Within DFT (r2SCAN), Hf3Ti5C4 [R3m] is found to have a formation energy of -0.73 eV/atom.

NdCd(100)/BaO(100) was studied in r2SCAN+rVV10, where its shortest distance across equals 2.31 Å and its interface dipole equals 1.96 eV.

Within r2SCAN+rVV10, CaO(100)/La2O2Te(101) is found to have a work of separation of 0.763 J/m², a shortest distance across of 2.43 Å and an interface dipole of 0.110 eV.

Within r2SCAN+rVV10, corundum-type Al2O3(0001) with a V(110) overlayer is found to have a spacing of 1.92 Å.

the K2O(111)/RbTmO2(10-14) interface was studied in r2SCAN+rVV10 with HSE06 band edges (remark: 4f levels left out), where its valence offset (film less substrate) equals 1.78 eV and its conduction offset (film less substrate) equals -0.125 eV.

P42/mnm SnO2(100) on P42/mnm Bi2MgO6(100) was studied in r2SCAN+rVV10, where its work of separation equals 2.96 J/m², its shortest distance across equals 2.03 Å and its interface dipole equals 0.360 eV.

the CuBr(110)/CuGaS2(101) interface was studied in r2SCAN+rVV10 with HSE06 band edges, where its valence offset (film less substrate) equals 0.457 eV and its conduction offset (film less substrate) equals 0.460 eV.

Within DFT (r2SCAN), chalcopyrite CuBS2 is found to have a density of 4.09 g/cm³, an energy above competing phases of -16 meV/atom and a cohesive energy of 4.44 eV/atom.

SrF2(111) with a Ca(111) overlayer was studied in r2SCAN+rVV10 with HSE06 band edges, where its electron barrier equals 1.15 eV.

Within HSE06 + spin-orbit coupling, Zn0.4375Cd0.5625Se/Cd0.125Mg0.875S0.625Se0.375 on Zn0.625Cd0.375Se(001) is found to have an electron barrier from the first layer into the second of 0.856 eV, a hole barrier from the first layer into the second of 0.992 eV, a calculated first layer's gap of 1.67 eV and a calculated second layer's gap of 3.52 eV.

HfS2 on ZrSeS was studied in r2SCAN+rVV10, where its binding energy equals 13.6 meV/Å², its spacing equals 3.32 Å and its interface dipole equals -0.0167 eV.

NbPd3(001)/V2MoO8(100) was studied in r2SCAN+rVV10, where its shortest distance across equals 1.80 Å and its interface dipole equals -1.63 eV.

the GaN/amorphous Ta0.7La0.3O2.2 interface was studied in r2SCAN with hybrid band edges (remark: a learned potential made the glass), where its hole barrier equals 0.978 eV.

Within r2SCAN+rVV10, R-3 BaSnF6(11-20) on Fd-3m Si(111), fit 2 is found to have a shortest distance across of 1.66 Å.

Pt2Si(112)/CaZrO3(100) was studied in r2SCAN+rVV10 with HSE06 band edges (remark: this method failed a lab check: a barrier's change between two metals on one substrate), where its electron barrier equals 1.73 eV and its hole barrier equals 3.90 eV.

Experimentally, Cr3Si (Pm-3n) has a density of 6.4 g/cm³ (cubic, 298 K). Within DFT (r2SCAN), A15 Cr3Si is found to have a density of 6.67 g/cm³, an energy above competing phases of -17 meV/atom, a cohesive energy of 3.94 eV/atom and a states at Fermi level of 0.58 per eV per atom.

hexagonal Si3N4(10-10)/BaO(100) was studied in r2SCAN+rVV10, where its work of separation equals 2.49 J/m², its shortest distance across equals 1.64 Å and its interface dipole equals 3.38 eV.

In0.5625Ga0.4375As/Al0.3125Ga0.6875As0.125Sb0.875 on InP(001) was studied in HSE06 + spin-orbit coupling, where its electron barrier from the first layer into the second equals 0.958 eV, its hole barrier from the first layer into the second equals -0.608 eV, its calculated first layer's gap equals 0.601 eV and its calculated second layer's gap equals 0.952 eV.

Fm-3m LiF(100) on Fm-3m SrS(100) was studied in r2SCAN+rVV10 with HSE06 band edges, where its valence offset (film less substrate) equals -4.66 eV and its conduction offset (film less substrate) equals 3.78 eV.

Au(111)/Bi2Al4O9(010) was studied in r2SCAN+rVV10 with HSE06 band edges (remark: this method failed a lab check: a barrier's change between two metals on one substrate), where its electron barrier equals 1.64 eV and its hole barrier equals 2.22 eV.

NaF(100)/RbYS2(11-20) was studied in r2SCAN+rVV10, where its work of separation equals 0.486 J/m², its shortest distance across equals 2.30 Å and its interface dipole equals -1.34 eV.

the BaSe(100)/hexagonal CdS(10-10) interface was studied in r2SCAN+rVV10 with HSE06 band edges, where its valence offset (film less substrate) equals 0.384 eV and its conduction offset (film less substrate) equals 0.860 eV.

Within r2SCAN+rVV10 with HSE06 band edges, the trigonal GeO2(10-10)/ScAlN2(100) [wurtzite (11-20)] interface is found to have a valence offset (film less substrate) of -2.07 eV and a conduction offset (film less substrate) of -0.843 eV.

NaSbO3/PbTi0.75Ge0.25O3 on CaTi0.75Ge0.25O3(001) was studied in a dielectric-dependent hybrid + spin-orbit coupling (remark: this method failed a lab check: barrier for electrons), where its electron barrier from the first layer into the second equals 0.698 eV.